First-principles data

| Formula | Symmetry | System | Theory | Remark | Result |
|---|---|---|---|---|---|
| Zn2Au2Pd3Ni | Fmmm | - | GGA-PBEsol | - | density of states within about 0.4 eV of the Fermi level 0.780 states/eV per atom; spin polarisation near the Fermi level -19.70 %; shear modulus (Hill average) 51.83 GPa; Young's modulus (Hill average) 141.6 GPa; highest zone-centre vibration of the computed cell 246.6 cm⁻¹; largest spin moment on one atom 0.354 μB |
| TiZrSe4 | P2/m | substitutional arsenic on the selenium site (As_Se) (next to 1 Ti and 2 Zr), 1 out of 16 | rVV10 | - | density of states within about 0.4 eV of the Fermi level 0.276 states/eV per atom |
| CdZn3Se4 | Amm2 | - | B1WC | doubtful: it includes the strain energy of another functional's geometry | energy of mixing from ZnSe and CdSe in the P42/mnm structure 14.29 meV/atom |
| SnHgRbCs | Amm2 | neutral interstitial mercury (Hg_i), supercell size: 32 atoms, reference: pure elements | N12 | doubtful: it includes the strain energy of another functional's geometry | formation energy 0.28 eV |